Computed values

Q: What does GGA-PBEsol give for a mercury-for-gallium substitution in D03 Fe₃Ga (1-in-8 replacement)?
A: The substitution energy is 2.19 eV.